{"compound": "C2Nb2Zr", "space_group": "Immm, #71", "method": "r²SCAN", "remark": "without LO-TO splitting", "highest phonon wavenumber at q = 0 (without LO–TO splitting) [cm^-1]": 612}
{"compound": "O6Sb2SnSr", "space_group": "R3, #146", "system": "+3% uniaxial strain along [0001]", "method": "GGA-PBEsol", "volume per atom [Å³/atom]": 17}